At the rev-vdW-DF2 level, a (100)-oriented film of TaTiSi (thickness ≈ 11 Å, indices referred to the ordered cell) shows a work function of 4.19 eV. According to DFT (PBEsol), Sn₂CuPdLa (P2₁/m) has a bulk modulus of 95 GPa.